With HSE06 hybrid DFT, we obtain for MgCd4TeSe4 (I-4) a calculated Eg (direct) of 1.84 eV.